Computed values

## ordered Ge0.5Si2.5N4 (space group Pm, no. 6), C_N defect (site 7 of 8), 1 out of 16
PBE0@PBE results
theoretical max. energy gap near E_F: 3.076 eV
theoretical highest occupied to lowest unoccupied eigenvalue gap: 2.724 eV
total magnetic moment per cell: 1 Bohr magnetons
max. atomic spin moment m_s: 0.225 Bohr magnetons

## Zn3SSe2 (space group P3m1, no. 156)
HSE06@PBE results
theoretical max. energy gap near E_F: 2.265 eV
theoretical highest occupied to lowest unoccupied eigenvalue gap: 2.265 eV